Compound & Space group & System & Functional & Remark & E$_{form}$ [eV atom⁻¹] & experiment \\
\hline
CuPdSn$_6$ & R$\bar{3}$ & - & DFT (r2SCAN) & - & 0.02 & - \\
SrAg$_5$ & F$\bar{4}$3m & - & DFT (PBEsol) & - & -0.14 & - \\
Ta$_2$Al$_3$ & I4/mmm & - & MACE-MPA-0 (machine-learned potential) & - & -0.15 & Ta2Al3 (phase not stated): formation enthalpy = -94.6 kJ/mol, or -0.196 eV/atom (298 K, Knudsen effusion mass spectrometry) \\
KBa$_2$O$_6$I & R$\bar{3}$ & - & DFT (r2SCAN) & - & -2.03 & - \\
SnZn$_7$S$_7$Se & P3m1 & - & DFT (PBEsol) & - & -0.70 & - \\
ScInO3 & R-3 & - & SCAN & doubtful: it includes the strain energy of another functional's geometry & -2.78 & - \\
TiMo$_3$W$_2$PtAl & Pm & - & DFT (r2SCAN) & - & -0.20 & - \\
Ni$_8$As$_2$P & C2/m & - & MACE-MPA-0 (machine-learned potential) & - & -0.28 & - \\
Sb4S3 & R-3m & - & DFT-LDA & doubtful: it includes the strain energy of another functional's geometry & -0.30 & - \\
C$_7$H$_5$N$_3$O$_6$ & P$\bar{1}$ & - & rVV10 & doubtful: the cell isn't fully relaxed & -0.16 & - \\
MgTiO$_3$ & R$\bar{3}$ & R$\bar{3}$ ordering, 62% unlike pairs & hybrid DFT (HSE06) & - & -3.06 & MgTiO3 (trigonal, R-3): formation enthalpy = -1572.6 kJ/mol (298 K) \\
Zr5In2C3 & R-3m & - & PET-OMAD-S (machine-learned potential) & - & -0.83 & - \\
TiPt$_2$Se$_6$ & C2/m & - & r2SCAN+D3(BJ) & - & -0.68 & - \\
Mg$_2$Cd$_2$ZnS$_5$ & R3m & - & MACE-MPA-0 (machine-learned potential) & - & -0.85 & - \\
C4H20B4Cl2P2O6 & P-1 & - & r2SCAN+D3(BJ) & - & -0.79 & - \\
Mg$_2$HgSe$_2$Te & Cmc2$_1$ & - & DFT (r2SCAN) & - & -0.97 & - \\
C$_7$H$_5$BrSe$_2$ & P2$_1$ & - & rVV10 & - & 0.10 & - \\
Ca3Fe2O5Br2 & I4/mmm & - & WC & doubtful: it includes the strain energy of another functional's geometry & -2.33 & - \\
K$_3$BP$_2$ & C2/c & - & MACE-MPA-0+D3(BJ) (machine-learned potential) & - & -0.42 & - \\
PdFeO$_2$ & R$\bar{3}$m & - & RPA@r2SCAN & doubtful: the result may owe much to the strain of another method's geometry & -1.05 & - \\
YScAl2N4 & I-4m2 & - & RPA@r2SCAN & - & -1.48 & - \\
Lu$_2$Nb$_2$SiO$_9$ & C2/m & - & DFT (r2SCAN) & doubtful: it includes the strain energy of another functional's geometry & -3.19 & - \\
NiTeBr & C2/m & - & rev-vdW-DF2 & - & -0.37 & - \\
SrVMnP$_2$ & I$\bar{4}$m2 & - & DFT (r2SCAN) & doubtful & -1.01 & - \\
TiCu$_4$Cd & F$\bar{4}$3m & - & DFT (PBEsol) & - & -0.07 & - \\
CuInBr$_4$ & I$\bar{4}$ & - & hybrid DFT (HSE06) & - & -0.87 & - \\
LaBiIn$_2$O$_6$ & P$\bar{6}$m2 & - & hybrid DFT (HSE06) & - & -1.98 & - \\
AuSb$_3$O$_6$ & P2/m & - & DFT (PBEsol) & doubtful & -0.98 & - \\
Au$_3$InSn$_3$Bi & Pmmm & - & DFT (r2SCAN) & - & -0.04 & - \\
IrPt3Cu2Al3 & Pmm2 & - & hybrid DFT (HSE06) & doubtful: it includes the strain energy of another functional's geometry & -0.29 & - \\
Mn4SnC2As & P-6m2 & - & DFT (r2SCAN) & not the ground state; doubtful & -0.04 & - \\
Sn$_5$S$_2$Se$_2$Te & C2/m & - & DFT (r2SCAN) & - & -0.35 & - \\